Compound & Space group & Case & measured & Method & Formation energy [eV per atom] \\
\hline
rhombohedral Co$_6$ReTa$_6$ & #166 & - & - & r2SCAN & -0.18 \\
triclinic Ga$_2$SiO$_3$ & #2 & - & - & r2SCAN & -2.03 \\
skutterudite IrAs$_3$ & - & - & - & r2SCAN+rVV10 & -0.50 \\
tetragonal GeWTe$_3$ & #129 & - & - & r2SCAN+rVV10 & 0.25 \\
trigonal Zn$_3$RhSb$_3$ & #147 & spin-unpolarized & - & r2SCAN+rVV10 & -0.01 \\
orthorhombic CoK$_2$O$_3$ & #63 & - & - & r2SCAN+U & -1.40 \\
cubic Au$_3$V & #221 & - & - & r2SCAN+rVV10 & 0.00 \\
tetragonal Nb$_5$CrO$_6$ & #139 & - & - & r2SCAN & -2.13 \\
Sc2GaO4 & C2/c & - & - & r2SCAN & -3.15 \\
cubic K$_2$CsAs & #225 & - & - & r2SCAN & -0.45 \\
monoclinic V$_3$Sc$_2$Sb$_4$ & #11 & - & - & r2SCAN+rVV10 & -0.60 \\
rhombohedral CuPrO$_3$ & #167 & - & - & HSE06 & -1.94 \\
orthorhombic AuAgSrGe & #63 & - & - & r2SCAN & -0.48 \\
Sb2O3 & Fd-3m & no spin & Sb4O6 (senarmontite, Fd-3m): formation enthalpy -344.3 kcal/mol (298 K) & r2SCAN+rVV10 & -1.45 \\
TaCoSi2 & Pnma & - & - & r2SCAN & -0.51 \\
triclinic ZrCuSbO$_5$ & #1 & - & - & r2SCAN+rVV10 & -2.02 \\
trigonal WAl$_2$O$_6$ & #162 & - & - & r2SCANh & -2.83 \\
monoclinic RhAs$_4$ & #12 & - & - & r2SCAN+rVV10 & -0.35 \\
orthorhombic GaCr$_8$Mg$_2$LiC$_4$ & #40 & - & - & r2SCAN & 0.07 \\
orthorhombic IrHfPtO$_6$ & #31 & - & - & r2SCAN & -1.77 \\
Cs6MgSn8 & Pa-3 & - & - & r2SCAN & -0.37 \\
Zn2O & Pm & - & - & r2SCAN & -1.07 \\
orthorhombic SiSe & #63 & - & - & r2SCAN+rVV10 & -0.33 \\
orthorhombic InFe$_2$Th$_2$ & #71 & - & - & r2SCAN & -0.05 \\
triclinic WIn$_2$O$_3$ & #2 & - & - & r2SCAN & -1.50 \\
triclinic MoAu$_4$Te$_4$ & #1 & - & - & r2SCAN+rVV10 & -0.06 \\
triclinic Mo$_2$BaO$_7$ & #2 & spin-unpolarized & - & r2SCAN & -2.47 \\
orthorhombic Cr$_3$KCs$_2$H$_{12}$ & #53 & - & - & r2SCAN & -0.15 \\
monoclinic CsTe$_3$I & #5 & - & - & r2SCAN & -0.70 \\
hexagonal BiPtAc$_2$Sb & #187 & - & - & r2SCAN+D4 & -1.24 \\
rhombohedral MoMn$_2$ZnO$_6$ & #146 & - & - & r2SCAN+U+rVV10 & -1.92 \\
monoclinic NbAlInTe$_5$ & #4 & - & - & r2SCAN+rVV10 & -0.48 \\